We ran GFN1-xTB (tight binding) on monoclinic ordered WS$_{1.25}$Se$_{0.75}$ (Pm) (Pm ordered phase, 25% dissimilar pairs) and found that its energy relative to the Pm ordering with 35% unlike pairs is 10.69 meV/atom.